marcasite FeS2 (Pnnm), -1.6% uniaxial strain along [001]; DFT (LDA); E(ε) − E(0) 3.194 meV atom⁻¹; σ (uniaxial, tension positive) -4.865 GPa
NaMo6Se8 (R-3, no. 148), -1.2% equibiaxial strain in (0001); PET-MAD-S 1.6 (machine-learned potential); E(ε) − E(0) 1.175 meV atom⁻¹; direction-averaged in-plane stress σip (positive for tension) -0.741 GPa
SnPbO3 (Amm2, no. 38), -3.6% equibiaxial strain in (001); CHGNet 0.3.0 (machine-learned potential); E(ε) − E(0) 24.39 meV atom⁻¹; direction-averaged in-plane stress σip (positive for tension) -8.076 GPa
Ir, biaxially strained by +1.5% in the (111) plane, cell otherwise fixed; MEAM (force field); E(ε) − E(0) 17.25 meV atom⁻¹; direction-averaged in-plane stress σip (positive for tension) 12.44 GPa
ordered In0.75Ga0.25P (P-4m2, no. 115), +0.8% equibiaxial strain in (001); PBE+D3; E(ε) − E(0) 0.764 meV atom⁻¹; direction-averaged in-plane stress σip (positive for tension) 0.730 GPa
C (R-3m, no. 166), -0.5% [11-20] uniaxial strain; GFN1-xTB (tight binding); E(ε) − E(0) 0.718 meV atom⁻¹; σ (uniaxial, tension positive) -5.388 GPa
NiSb3 (Im-3, no. 204), -0.5% equibiaxial strain in (110); MACE-MPA-0 (machine-learned potential); E(ε) − E(0) 0.522 meV atom⁻¹; direction-averaged in-plane stress σip (positive for tension) -0.682 GPa
Mg4GeSiO8 (P3m1), +0.8% uniaxial strain along [0001]; rigid-ion Morse (force field); E(ε) − E(0) 0.602 meV atom⁻¹; σ (uniaxial, tension positive) 2.193 GPa
ordered Hg0.6Zn0.4Se0.4Te0.6 (R3m, no. 160), +2.4% strain along the [11-20] axis, no transverse cell relaxation; PET-OMAD-S (machine-learned potential); E(ε) − E(0) 3.310 meV atom⁻¹; σ (uniaxial, tension positive) 1.502 GPa
ordered Zr0.5Ti0.5O2 (Pmn2_1, no. 31), applied [100]–[010] shear of +6.75%; DFT (r2SCAN); E(ε) − E(0) 5.305 meV atom⁻¹; shear component of the stress tensor 1.338 GPa
γ-Ca2SiO4 (Pnma), +2% biaxial strain in the (100) plane; rigid-ion Morse (force field); E(ε) − E(0) 5.480 meV atom⁻¹; direction-averaged in-plane stress σip (positive for tension) 3.128 GPa
AgZn2InSe4 (Pm, no. 6), -1.2% equibiaxial strain in (001); DFT (LDA); E(ε) − E(0) 2.162 meV atom⁻¹; direction-averaged in-plane stress σip (positive for tension) -1.146 GPa